First-principles data

diamond(100)-2×1, clean, symmetric-dimer model, C atom (in CH3O; bonded to 3 H and O) of reacted MeOH (split into CH3O (on C) and H (on C)), θ = 0.99 nm⁻² / r2SCAN ΔSCF on r2SCAN+rVV10 geometries (remark: other products may be lower) / C 1s BE (vs. E_vac of the adsorbate-free surface, one-point calibration to experiment): 291.69 eV / ΔBE(C 1s) vs. the substrate peak: 0.74 eV / initial-state part of BE(C 1s) − BE(substrate C 1s): -0.54 eV / final-state term of ΔEB(C 1s) relative to the substrate peak: 1.28 eV
Si(100)-(2×1):Cl with Cl–Si–Si–Cl dimers, C atom (in CH2O; bonded to 2 H and O, and to Si of the surface) of reacted HCHO (inserted into a surface Si-Si bond), θ = 0.85 nm⁻² / HSE06 ΔSCF on r2SCAN+rVV10 geometries (remark: other products may be lower) / C 1s BE (vs. E_vac of the adsorbate-free surface, one-point calibration to experiment): 291.00 eV
clean (10-10)-oriented AlN surface, C atom (in C6H16NSi; bonded to 3 H and C; C-C 1.53 Å) of reacted SiH3(NiPr2) (split into C6H16NSi (on Al and N) and H (on Al)), θ = 1.08 nm⁻² / r2SCAN ΔSCF on r2SCAN+rVV10 geometries (remark: its lab check passed, but had no case like this; other products may be lower) / C 1s BE (vs. E_vac of the adsorbate-free surface, one-point calibration to experiment): 290.00 eV
clean m-HfO2(-111), C atom (in C8H24N4Ta; bonded to 3 H and N; one of 8 alike) of the adsorbed product of the step Ta(NMe2)5 → Ta(NMe2)4* + NMe2*, θ = 0.76 nm⁻² / PBEsol ΔSCF on r2SCAN+rVV10 geometries (remark: its lab check passed, but had no case like this; the product may have lower forms) / C 1s BE (vs. E_vac of the adsorbate-free surface, one-point calibration to experiment): 290.85 eV
α-cristobalite SiO2(101) slab with single (Q3) silanols at a coverage of 4.9 nm⁻², C atom (in C9H17N2O3Ti; bonded to 3 H and N; one of 4 alike) of the adsorbed product of the step O-Ti(C5H5)(NMe2)2* + O3 → O-Ti(NMe2)2(C5H5O3)* (earlier: TiCp(NMe2)3 binds at O-H and loses NMe2 as HNMe2), θ = 0.61 nm⁻² / r2SCAN ΔSCF on r2SCAN+rVV10 geometries (remark: its lab check passed, but had no case like this; the product may have lower forms) / C 1s BE (vs. E_vac of the adsorbate-free surface, one-point calibration to experiment): 291.27 eV
α-Al2O3 (0001) (hydroxylated, bridging OH: 15.3 nm⁻²), C atom (bonded to 2 H, O and C; C-O 1.41 Å, C-C 1.52 Å; one of 3 alike) of intact adsorbed Ti(OEt)4, θ = 0.73 nm⁻² / PBEsol ΔSCF on r2SCAN+rVV10 geometries (remark: its lab check passed, but had no case like this) / C 1s BE (vs. E_vac of the adsorbate-free surface, one-point calibration to experiment): 291.04 eV
hydroxylated bixbyite Y2O3(111) surface with 3.1 bridging OH groups per nm², C atom (in C5H7O2; bonded to H and 2 C) of reacted acetylacetone (enol) (split into C5H7O2 (on Y) and H (on O)), θ = 0.52 nm⁻² / r2SCAN ΔSCF on r2SCAN+rVV10 geometries (remark: its lab check passed, but had no case like this; other products may be lower) / C 1s BE (vs. E_vac of the adsorbate-free surface, one-point calibration to experiment): 288.59 eV
clean 4H-SiC(11-20) surface, C atom (in C2H5S; bonded to 2 H, C and S) of reacted EtSH (split into C2H5S (on Si) and H (on C)), θ = 0.93 nm⁻² / PBEsol ΔSCF on r2SCAN+rVV10 geometries (remark: its lab check passed, but had no case like this; other products may be lower) / C 1s BE (vs. E_vac of the adsorbate-free surface, one-point calibration to experiment): 290.12 eV / ΔBE(C 1s) vs. the substrate peak: 2.02 eV
adsorbate-free Cu (111) facet, C atom (in CH2; bonded to 2 H, and to 3 Cu of the surface) of the adsorbed product of the step Me* → CH2* + H* (earlier: Me is adsorbed alone), θ = 1.14 nm⁻² / r2SCAN ΔSCF on r2SCAN+rVV10 geometries (remark: the product may have lower forms) / C 1s core-level binding energy relative to EF (calibrated against one experimental peak): 282.56 eV
hydroxylated wurtzite ZnO(0001) with a bridging OH density of 5.6 × 10¹⁴ cm⁻², C atom (bonded to 3 H and N; C-N 1.45 Å; one of 4 alike) of intact adsorbed Hf(NMe2)4, θ = 0.92 nm⁻² / r2SCAN ΔSCF on r2SCAN+rVV10 geometries (remark: its lab check passed, but had no case like this; the slab has an unscreened polarization field; the slab's own field lowers the top's lines by roughly 0.2 eV against the substrate's; a bond of the surface opens) / C 1s BE (vs. E_vac of the adsorbate-free surface, one-point calibration to experiment): 288.28 eV
NH2- and NH-covered beta-phase Si3N4(0001) (6.0 and 6.0 per nm², respectively), C atom (in a molecule with no bond to the surface; bonded to 3 H and C; one of 8 alike) of intact adsorbed Hf(NEt2)4, θ = 0.67 nm⁻² / PBEsol ΔSCF on r2SCAN+rVV10 geometries (remark: its lab check passed, but had no case like this) / C 1s BE (vs. E_vac of the adsorbate-free surface, one-point calibration to experiment): 289.16 eV
adsorbate-free Ru (0001) facet, C atom (bonded to H and 2 C, and to Ru of the surface; one of 3 alike) of intact adsorbed ZrCp(NMe2)3, θ = 0.99 nm⁻² / RPBE ΔSCF on r2SCAN+rVV10 geometries (remark: its lab check passed, but had no case like this; partly dissociated, with a bond stretched by over 18%) / C 1s core-level binding energy relative to EF (calibrated against one experimental peak): 284.21 eV
adsorbate-free Pd (111) facet, C atom (bonded to H and 2 C, and to Pd of the surface) of intact adsorbed Ru(EtCp)2, θ = 0.95 nm⁻² / PBEsol ΔSCF on r2SCAN+rVV10 geometries (remark: its lab check passed, but had no case like this; partly dissociated, with a bond stretched by over 18%) / C 1s core-level binding energy relative to EF (calibrated against one experimental peak): 283.96 eV
clean, distorted cubic TaN(100) surface, C atom (bonded to 2 H and 2 C; 2.9 Å above the adsorbate-free surface's top heavy atom) of intact adsorbed Ru(EtCp)2, θ = 0.65 nm⁻² / r2SCAN ΔSCF on r2SCAN+rVV10 geometries (remark: its lab check passed, but had no case like this; the thin slab distorts; the surface is metastable, as it has a lower form; a lower magnetic state wasn't used; partly dissociated, with a bond stretched by over 18%; the slab is probably too thin, so it may be 0.4 eV off; a bond of the surface opens) / C 1s core-level binding energy relative to EF (calibrated against one experimental peak): 285.53 eV
bare β-Ga2O3(010), C atom (bonded to O and 2 C, and to O of the surface) of intact adsorbed acetylacetone (enol), coverage 0.73 per nm² / PBEsol ΔSCF on r2SCAN+rVV10 geometries (remark: its lab check passed, but had no case like this; the surface is metastable, as it has a lower form; at best metastable, as a reacted form is lower; a bond of the surface opens) / C 1s BE (vs. E_vac of the adsorbate-free surface, one-point calibration to experiment): 293.20 eV
adsorbate-free W (110) facet, C atom (bonded to 2 H and 2 C; C-C 1.52 Å) of intact adsorbed BuNH2, θ = 0.88 nm⁻² / RPBE ΔSCF on r2SCAN+rVV10 geometries (remark: its lab check passed, but had no case like this) / C 1s core-level binding energy relative to EF (calibrated against one experimental peak): 285.07 eV
bare Mo(110), C atom (in C2H6FSi; bonded to 3 H and Si) of reacted SiMe3F (split into C2H6FSi (on Mo) and CH3 (on Mo)), coverage 0.89 per nm² / RPBE ΔSCF on r2SCAN+rVV10 geometries (remark: its lab check passed, but had no case like this; other products may be lower) / C 1s core-level binding energy relative to EF (calibrated against one experimental peak): 284.34 eV
clean (100)-oriented TiN surface, C atom (in C3H9Si; bonded to 3 H and Si; one of 3 alike) of the adsorbed product of the step SiMe3(NHSiMe3) → SiMe3* + NHSiMe3*, θ = 0.86 nm⁻² / RPBE ΔSCF on r2SCAN+rVV10 geometries (remark: its lab check passed, but had no case like this; the program warned about the relaxation's electronic state; the product may have lower forms; the hole is probably overscreened in this small cell) / C 1s core-level binding energy relative to EF (calibrated against one experimental peak): 285.30 eV
(-111)-oriented monoclinic ZrO2 after surface hydroxylation (4.5 × 10¹⁴ OH/cm² in bridging sites), C atom (bonded to 3 H and C; one of 4 alike) of intact adsorbed Hf(NEtMe)4, θ = 0.75 nm⁻² / HSE06 ΔSCF on r2SCAN+rVV10 geometries (remark: its lab check passed, but had no case like this; at best metastable, as a reacted form is lower; a bond of the surface opens) / C 1s BE (vs. E_vac of the adsorbate-free surface, one-point calibration to experiment): 289.39 eV
(111)-oriented bixbyite In2O3 with a bare surface, C atom (bonded to H and 2 O, and to O of the surface) of intact adsorbed HCOOH, θ = 0.56 nm⁻² / PBEsol ΔSCF on r2SCAN+rVV10 geometries (remark: at best metastable, as a reacted form is lower; a bond of the surface opens) / C 1s BE (vs. E_vac of the adsorbate-free surface, one-point calibration to experiment): 293.26 eV